Task: estimate the RPBE result for Ti diffusion along the coincidence interface of Cu(111) with Ta-terminated WC-type TaN(0001) (matched at 4:3 surface cells, rotated by 30°, TaN strained by -0.6% and -0.6%) (remark: the same calculation in r2SCAN missed its lab check; an idealized interface).
Answer: segregation energy from its most stable site in bulk Cu (negative if bound) -0.36 eV

Task: estimate the RPBE result for interfacial diffusion of Mg at the Cu(111)/β-Si<sub>3</sub>N<sub>4</sub>(0001) coincidence interface (matched at 9:1 surface cells, rotated by 0°, Si3N4 strained by -0.3% and -0.3%) (remark: the same calculation in r2SCAN missed its lab check; an idealized interface; may depend on the cell's width).
Answer: segregation energy from its most stable site in bulk Cu (negative if bound) -0.77 eV